DFT results

monoclinic HfO2 (P21/c), C on O's site next to Si on Hf's site, on the O site with 4 Hf neighbours at a mean 2.20 Å, net spin 0 μB at charge +2 and 1 μB at charge +1, in a metastable form at charge +2
functional: HSE06 hybrid DFT
remark: it has rearranged away from the named sites; one charge is never the lowest (negative U); the host also self-traps holes; such barriers missed their lab check, and real ones can be far lower
classical hole-capture energy barrier from the crossing of the configuration-coordinate curves, initial charge +1: 0.29 eV
Marcus hole-capture barrier, q = +1: 0.26 eV